DFT results

At the r2SCAN+rVV10 level, Gd$_2$PdAuSe$_5$ (P$\bar{1}$, #2) (remark: the magnetic order is undecided) shows a largest site-resolved magnetic moment of 6.99 μB, a μ$_{0M}$ of 0.01 T, an abs(P(E$_F$)) of 3 % and an energy by which FM order is favored over the best competing order of -3 meV per magnetic atom.
According to r2SCAN+U, Cd$_5$Fe$_{18}$O$_{32}$ (R3m, #160) has a largest site-resolved magnetic moment of 4.00 μB, a μ$_{0M}$ of 1.09 T and an energy by which FM order is favored over the best competing order of -97 meV per magnetic atom.